anisotropic Eliashberg theory in r2SCAN run on Li₆RhH₈ [Fm3̄m, cubic] finished: anisotropic Eliashberg T_c (r2SCAN) = 0.0 K
anisotropic Eliashberg theory in r2SCAN run on Mo₂Tc [P4₂/mmc, tetragonal] finished: anisotropic Eliashberg T_c (r2SCAN) = 16.2 K
anisotropic Eliashberg theory in r2SCAN run on Sc2Tc3Ru [P63/mmc] finished: anisotropic Eliashberg T_c (r2SCAN) = 14.4 K
anisotropic Eliashberg theory in r2SCAN run on Mg4In [I4/m] finished: anisotropic Eliashberg T_c (r2SCAN) = 0.1 K
anisotropic Eliashberg theory in r2SCAN run on LiScTiB₆ [P6mm, hexagonal] finished: anisotropic Eliashberg T_c (r2SCAN) = 15.3 K
anisotropic Eliashberg theory in r2SCAN run on ScMoC₂ [P6₃/mmc, hexagonal] finished: anisotropic Eliashberg T_c (r2SCAN) = 48.9 K
anisotropic Eliashberg theory in r2SCAN run on TaNiPt₂ [I4/mmm, tetragonal] finished: anisotropic Eliashberg T_c (r2SCAN) = 0.0 K
anisotropic Eliashberg theory in r2SCAN run on Ac₃ThBi₄ [R3̄m, rhombohedral] finished: anisotropic Eliashberg T_c (r2SCAN) = 0.0 K